Calculated properties

AsBa2FeO3Sc (space group P4/nmm, tetragonal)
functional: r2SCAN
hole eff. mass (ab plane): 1.0 mₑ